the reaction TiCpCl3(g) + 7/2 SiH3CH3(g) → TiSi2(s) + 17/6 CH3CCH(g) + 3/2 SiCl2(g) + 22/3 H2(g) by ωB97M-V with measured sublimation enthalpies and rev-vdW-DF2's formation energy of the solid (remark: this method missed its lab check) -> ΔH_298K for the reaction 8.14 eV
the reaction MoF5(g) + 17/12 Si3H8(g) → MoSi2(s) + 1/4 SiF4(g) + 2 SiF2(g) + 17/3 H2(g) by CCSD(T) with measured sublimation enthalpies and rev-vdW-DF2's formation energy of the solid -> ΔH_298K for the reaction -6.99 eV
the reaction Co(EtCp)2(g) + Si2Cl6(g) + 8 H2(g) → CoSi2(s) + 7 C2H4(g) + 6 HCl(g) by ωB97M-V with measured sublimation enthalpies and rev-vdW-DF2's formation energy of the solid (remark: this method missed its lab check) -> ΔH_298K for the reaction 4.43 eV
the reaction W((CH3)3CN)2(N(CH3)2)2(g) + 6 (CH3)3CNH2(g) → W(s) + 12 CH3CH2CH3(g) + 5 N2(g) by ωB97M-V with measured sublimation enthalpies (remark: this method missed its lab check) -> ΔH_298K for the reaction -3.71 eV
reaction Al(CH3CH(CH2)CH3)3(g) + 1/4 [CuCl]4(g) → Cu(s) + Al(CH3CH(CH2)CH3)2Cl(g) + CH3C(CH2)CH3(g) + 1/2 H2(g) by ωB97M-V with measured sublimation enthalpies (remark: this method missed its lab check) -> ΔH_298K for the reaction -0.51 eV
the reaction MoCp2Cl2(g) + 2 chd(g) → Mo(s) + 2 C6H6(g) + 2 CpH(g) + 2 HCl(g), chd: 1,3-cyclohexadiene by CCSD(T) with measured sublimation enthalpies -> ΔH_298K for the reaction 0.35 eV
the reaction Pt(CH3)2(cod)(g) + 10 N2H4(g) → Pt(s) + 10 HCN(g) + 9 H2(g) + 10 NH3(g), cod: 1,5-cyclooctadiene by ωB97M-V with measured sublimation enthalpies (remark: this method missed its lab check) -> ΔH_298K for the reaction -1.15 eV
the reaction Ir(acac)3(g) + 9 H2O(g) → Ir(s) + 15 CO(g) + 39/2 H2(g), acac: acetylacetonate by ωB97M-V with measured sublimation enthalpies (remark: this method missed its lab check) -> ΔH_298K for the reaction 17.18 eV